Calculated properties

When Re3TaTi2 (space group P3m1) is calculated with GGA-PBEsol, the second-order elastic constant C33 is 379.6 GPa, the second-order elastic constant C44 is 112.2 GPa, the intraband plasma frequency ω_p (isotropic average) is 4.889 eV, the in-plane Drude plasma frequency is 4.940 eV, the c-axis Drude plasma frequency is 4.786 eV and the orientation-averaged ρλ product is 10.53 10⁻¹⁶ Ω m². When PbRb4P2 (space group R-3m) is calculated with HSE, the second-order elastic constant C33 is 19.03 GPa, the second-order elastic constant C44 is 5.64 GPa, the VRH Poisson's ratio is 0.271, the longitudinal acoustic velocity (polycrystalline average) is 2.416 km s⁻¹, the isotropic aggregate V_S is 1.354 km s⁻¹ and the Debye temperature (elastic) is 126.4 K. We ran GGA-PBEsol on ordered Ga0.8Al0.2Sb (space group I-4m2) and found that its second-order elastic constant C33 is 80.97 GPa, its second-order elastic constant C44 is 38.80 GPa, its VRH Poisson's ratio is 0.253, its empirically predicted hardness H_V is 4.667 GPa, its longitudinal acoustic velocity (polycrystalline average) is 4.197 km s⁻¹ and its isotropic aggregate V_S is 2.415 km s⁻¹. We ran GGA-PBEsol on Ti2HfC3 (space group P3m1) and found that its second-order elastic constant C33 is 490.8 GPa, its second-order elastic constant C44 is 139.7 GPa and its VRH Poisson's ratio is 0.330.